Calculations on the Gd-Ag-Au compound Gd6Ag2Au [P-62m, #189] with r²SCAN yield a ΔE_f of -0.31 eV per atom.
With r²SCAN, we obtain for the Li-Cu-Sn compound LiCu2Sn [Pmmn, #59] a ΔE_f of -0.15 eV per atom.
Calculations on manganese titanium oxide (Mn2TiO5) [P-1, #2] with r2SCAN+U yield a ΔE_f of -2.46 eV per atom.
Calculations on manganotapiolite (manganese tantalate) with r2SCAN+rVV10 yield a ΔE_f of -2.93 eV per atom.